compound & case & theory & remark & result \\
\hline
gaseous GeMe3(O2CH)⁺ & doublet, cation of: (formato)trimethylgermane & ωB97X-D3(BJ) & - & length of the shortest bond between central Ge and ligand C 1.913 Å; longest Ge–C distance from the central atom to a ligand 2.480 Å; length of the shortest bond between central Ge and ligand O 1.925 Å; longest Ge–O distance from the central atom to a ligand 2.013 Å; smallest ∠(C–Ge–C) 92 deg; maximum C–Ge–C valence angle 132 deg \\
gaseous GeMe3(dmp) & dmp: 3-dimethylaminopropyl & PBE0-D3(BJ) & - & shortest Ge-C bond in the coordination sphere of the central atom 1.953 Å; longest germanium-carbon distance from centre to ligand 1.963 Å; Ge-N bond length (central atom to ligand) 3.880 Å; IAO partial charge of the central Ge atom 1.00 e; net Bader charge on the Ge center 1.60 e \\
gaseous GeMe3Br⁺ & doublet, cation of: bromotrimethylgermane & ωB97X-D3(BJ) & - & length of the shortest bond between central Ge and ligand C 1.917 Å; longest Ge–C distance from the central atom to a ligand 2.270 Å; Ge–Br interatomic distance 2.242 Å; θ_min(Br–Ge–C) 95 deg; max. bond angle Br-Ge-C 114 deg; smallest ∠(C–Ge–C) 101 deg \\
gaseous GeMe3(OPh)⁻ & doublet, anion of: trimethyl(phenoxy)germane & ωB97X-D3(BJ) & the ion is at best metastable & length of the shortest bond between central Ge and ligand C 1.982 Å; longest Ge–C distance from the central atom to a ligand 2.044 Å; Ge–O interatomic distance 2.364 Å; smallest ∠(C–Ge–C) 101 deg; maximum C–Ge–C valence angle 107 deg; θ_min(C–Ge–O) 85 deg \\
gaseous GeEt3Cl⁻ & doublet, anion of: chlorotriethylgermane & ωB97X-D3(BJ) & the ion is at best metastable & length of the shortest bond between central Ge and ligand C 1.984 Å; longest Ge–C distance from the central atom to a ligand 2.041 Å; Ge–Cl interatomic distance 2.746 Å; smallest ∠(C–Ge–C) 101 deg; maximum C–Ge–C valence angle 106 deg; θ_min(C–Ge–Cl) 89 deg \\
gaseous GeMe3(OEt) & - & PBE0-D3(BJ) & - & shortest Ge-C bond in the coordination sphere of the central atom 1.935 Å; longest germanium-carbon distance from centre to ligand 1.946 Å; Ge-O bond length (central atom to ligand) 1.792 Å; IAO partial charge of the central Ge atom 1.22 e; net Bader charge on the Ge center 1.82 e \\
gaseous Ge(allyl)2⁻ & doublet, rearranged, anion of: bis(allyl)germanium & ωB97X-D3(BJ) & - & closest Ge-C distance 2.073 Å \\
gaseous Ge(allyl)2 & name: bis(allyl)germanium & ωB97X-D3(BJ) & - & length of the shortest bond between central Ge and ligand C 2.036 Å; longest Ge–C distance from the central atom to a ligand 3.980 Å; allyl-Ge-allyl angle 83 degrees \\
gaseous Ge(allyl)Me3 & - & PBE0-D3(BJ) & - & shortest Ge-C bond in the coordination sphere of the central atom 1.951 Å; longest germanium-carbon distance from centre to ligand 3.777 Å; IAO partial charge of the central Ge atom 1.02 e; net Bader charge on the Ge center 1.60 e \\